half-Heusler VRuSb
functional: r²SCAN
remark: signs depend on the cell's orientation
piezoelectric polarisation per unit strain, e14: -2.61 C/m²